Calculations on La3TeS2Br3 (No. 11) with r²SCAN+D4 yield a calculated band gap of 2.46 eV.

Calculations on LiScS2 (No. 166) with r²SCAN yield a calculated band gap of 1.88 eV.

With r²SCAN+D4, we obtain for Hg3F2 (I4/mmm) a calculated band gap of 0.70 eV.

With HSE, we obtain for CoAuSe2Br4 (No. 9) a calculated band gap of 1.58 eV.